Compound & Method & Remark & Barrier to pass through the sheet from where it lands [eV] \\
\hline
Li adatom on free-standing 1H-WS2 monolayer with a W monovacancy & r2SCAN+rVV10 & not checked against measurements; a trap on the path costs more to leave; leaving the opening costs more & 0.04 \\